Calculated properties

According to r2SCAN ΔSCF on HSE06 geometries, an Al atom (bonded to 5 O at 1.80 to 1.96 Å; 3.9 Å into the amorphous Al2O3 from the interface) in a stack of Al2O3/Si(001) stack (remark: atoms' shifts narrowly missed their lab check; one small model of the interface; the frozen core made Al's shifts 12% off in test molecules) has an Al 2p binding energy shift relative to the average inside the amorphous Al2O3 of -0.22 eV.
At the ωB97M-V//ωB97X-D3(BJ) level, the post-reaction complex of the ligand exchange Ta(CH3)3Cl2 + AlH3 → TaH(CH3)2Cl2 + AlH2(CH3) in the gas phase (singlet state) (remark: not checked against measurements) shows a ΔH(298 K) relative to separated reactants of -113.4 kJ/mol.
At the transition-state theory on HSE06-D3(BJ)//r2SCAN+rVV10 level, the reaction SiHCl3(g) → SiCl3* + H* (dissociative adsorption) at the two atoms of the upper terrace's last dimer (bare Si and bare Si) on rebonded SB steps on clean Si(001)-(2×1) (4.73 nm² slab cell) (remark: r2SCAN+rVV10 missed its lab check on barriers; the steps were kept buckled, though a level form with spins is lower in some methods) shows a common logarithm of the rate constant in s⁻¹ for the adsorbed reactant to cross the barrier at 800 °C of 10.0 and a common logarithm of the rate constant in s⁻¹ for the adsorbed reactant to cross the barrier at 1000 °C of 10.3.
At the HSE06 hybrid DFT level, Au_i in orthorhombic Si2ON2 (Cmc2_1, orthorhombic) (remark: this charge state isn't settled) shows a nearest-neighbour Au–Si distance, charge state -3 of 2.55 Å.
According to r2SCAN meta-GGA, an O atom (bonded to 2 In and 1 Ga at 1.85 to 2.10 Å) in amorphous In-Ga-Zn-O (In:Ga:Zn = 3:1:1) (pristine structure from quench run 1) (remark: such values missed their lab check; a learned potential made the glass) has a ¹⁷O C_Q of 4.51 MHz and a quadrupolar asymmetry parameter ηQ of 0.33.
According to DD-RSH-CAM + a hydrogenic model with r2SCAN's band mass, C on As's site in zinc-blende AlAs (F-43m) (remark: this method missed its lab check) has a (0/1-) charge transition level above the VBM of 0.10 eV and a (0/1-) charge transition level below the CBM of 2.14 eV.
At the HISS level, a stack of pseudomorphic GaP on Si(001) (interface 1) (remark: not checked against measurements) shows a conduction band offset (CBM of GaP less that of Si) of 0.30 eV.
At the CCSD(T)//ωB97X-D3(BJ) level, F atom loss from gaseous C2F2 to form C2F (parent molecule: difluoroacetylene) (remark: not checked against measurements) shows a bond cleavage energy at 0 K of 5.35 eV.
According to rev-vdW-DF2//r2SCAN+rVV10, the reaction HF(g) → F(surface) + 1/2 H2(g) on initially bare Mo(100), after adsorbing 7.6 F per nm² (0.79 nm² cell) (remark: r2SCAN+rVV10 missed its lab check; r2SCAN+rVV10's magnetism here may be an artefact) has a mean ΔE_rxn from zero up to this coverage of -1.62 eV.
At the r2SCAN + T-matrix and Boltzmann transport level, H_P in zinc-blende AlP (F-43m, cubic) (zero net charge, vacancy-interstitial-type complex with hydrogen off-center, concentration 1x10^20 cm^-3) (remark: this method missed its lab check) shows a mode-averaged phonon scattering rate at 1 THz due solely to defect-induced mass disorder of 0.039 ns⁻¹, a mode-averaged phonon scattering rate at 1.5 THz due solely to defect-induced mass disorder of 0.20 ns⁻¹, a mode-averaged phonon scattering rate at 2 THz due solely to defect-induced mass disorder of 0.64 ns⁻¹, a mode-averaged phonon scattering rate at 3 THz due solely to defect-induced mass disorder of 3.6 ns⁻¹, a mode-averaged phonon scattering rate at 4 THz due solely to defect-induced mass disorder of 15 ns⁻¹ and a mode-averaged phonon scattering rate at 6 THz due solely to defect-induced mass disorder of 56 ns⁻¹.
At the B2GP-PLYP-D3(BJ)//ωB97X-D3(BJ) level, vapor-phase Hf(OH)3 splitting into neutral Hf(OH)2 and OH fragments (remark: not checked against measurements) shows a bond cleavage energy at 0 K of 5.46 eV.
According to DD-PBE0 on r2SCAN geometries, an isolated Zn atom dissolved in a-SiO2 (OH:Si = 1:6) (total charge +1, EF halfway between the band edges, sample mean over cells with the metal at each cell's lowest-energy site) (remark: not checked against measurements; the glass is a bond-switching model) has a dissolution energy with respect to a free Zn atom of -0.40 eV.
At the rev-vdW-DF2 level, CH3CHCH adsorbed on Sc/Si-terminated ScSi(010) (axes c < a < b) (remark: the program warned about an electronic state) shows a sum of net atomic Bader charges over the adsorbate of -0.75 e, an adsorption-induced work function change at a coverage of one adsorbate per 1.16 nm² of 0.10 eV and a highest harmonic wavenumber of the adsorbate of 3008 cm^-1.
According to B2GP-PLYP-D3(BJ)//ωB97X-D3(BJ), the gas-phase dissociative ionization e⁻ + Ti(OEt)4 → Ti(OEt)3 + OEt⁺ (rearranged) + 2 e⁻ (remark: not checked against measurements) has a 0 K thermochemical threshold energy of 10.47 eV.
According to HSE06 hybrid DFT, a B dopant on a Zn site in ZnInGaO4 (zinc indium gallium oxide) (R3m) (remark: a further charge may be stable; this method missed its lab check) has a most positive stable charge state of 1 e and a lowest value of q among the stable charge states of 0.00 e.
At the r2SCAN-D4//ωB97M-V level, the gas-phase reaction Ta(O)Et3 → Ta(O)HEt2 + C2H4 (remark: not checked against measurements; the saddle lies below the separated products) shows an enthalpy of activation at 298 K (one step) of 119.0 kJ/mol.